First-principles data

## antimony(III) fluoride [No. 12]
r2SCAN+rVV10 results
energy above hull: 38 meV/atom
cohesive energy: 3.84 eV/atom
density: 4.79 g/cm³
formation energy with spin-orbit coupling: -2.461 eV/atom
experiment: SbF3 (Ama2): cohesive energy = 3.66 eV per atom (heats of formation), density = 4.38 g/cm³, formation enthalpy = -216.6 kcal/mol (298 K)

## Ti<sub>2</sub>NbCu intermetallic [No. 123]
r2SCAN results
interband ε2 (0.5 eV): 107
interband ε2 (0.75 eV): 62
interband ε2 (1 eV): 48
interband ε2 (1.25 eV): 29
interband ε2 (1.5 eV): 27
interband ε2 (2 eV): 24

## Ca2Au7Al12 [P-3]
r2SCAN results
width of hyperbolic range: 0.00 eV
mean interband ε2 from 800 to 2500 nm: 46

## cesium barium neptunium oxide (Cs<sub>2</sub>BaNp<sub>2</sub>O<sub>7</sub>) [No. 139]
r2SCAN+U results
volume: 19 Å³/atom

## tantalum molybdenum oxide (TaMo<sub>2</sub>O<sub>6</sub>) [No. 102]
r2SCAN+U results
electron effective mass: 6.00 m_e

## YPt<sub>2</sub>Al<sub>9</sub> intermetallic [No. 141]
r2SCAN results
field gradient Vzz (Y): -1.27 ×10²¹ V/m²
field gradient's asymmetry (Y): 0.00

## RbAgCdCl4 [P21/m]
r2SCAN+rVV10 results
electron density of states mass: 0.45 m_e
effective density of conduction states at 300 K: 7.7e+18 per cm³
distance to the next conduction band: 1.45 eV
hole mass: 2.5 m_e
hole density of states mass: 6.9 m_e
effective density of valence states at 300 K: 4.6e+20 per cm³

## silver copper fluoride (Ag<sub>5</sub>Cu<sub>2</sub>F<sub>12</sub>) [No. 12]
r2SCAN results
nearest neighbours (Cu–F): 1.88 Å
nearest neighbours (Ag–F): 2.10 Å

## Pt3CuAg2 [P-3m1]
r2SCAN results
mean Bader basin volume (Pt): 17.1 Å³
mean Bader basin volume (Cu): 10.8 Å³
mean Bader basin volume (Ag): 14.6 Å³

## phenakite-type LiZnAsO<sub>4</sub>
r2SCAN results
electron density of states mass: 0.46 m_e
effective density of conduction states at 300 K: 7.7e+18 per cm³
distance to the next conduction band: 1.94 eV
hole mass: 9.2 m_e
hole density of states mass: 6.8 m_e
effective density of valence states at 300 K: 4.5e+20 per cm³

## Ba2Mg2Zn15 [R-3m]
r2SCAN results
permittivity at 633 nm (ε1): -21
permittivity at 633 nm (ε2): 30

## K2MnV4O12 [P21/c]
r2SCAN+U results
quadrupole coupling size (Mn): 5.53 MHz
highest NQR line (Mn): 1.48 MHz

## potassium titanium chloride (K<sub>5</sub>TiCl<sub>8</sub>) [No. 65]
r2SCAN+U+rVV10 results
magnetisation: 0.025 T

## indium tin telluride (InSn<sub>5</sub>Te<sub>6</sub>) [No. 12]
r2SCAN+rVV10 results
field gradient Vzz (In): -0.74 ×10²¹ V/m²
field gradient's asymmetry (In): 0.03
quadrupole coupling size (In): 13.7 MHz
highest NQR line (In): 2.29 MHz

## Mg<sub>3</sub>Cu<sub>2</sub>Al intermetallic [No. 227]
r2SCAN results
mean Bader basin volume (Mg): 8.0 Å³
mean Bader basin volume (Cu): 31.1 Å³
mean Bader basin volume (Al): 13.0 Å³

## cesium antimony bromide [No. 164]
r2SCAN+rVV10 results
band centre from the valence band top (filled shells, Br 4p): -2.40 eV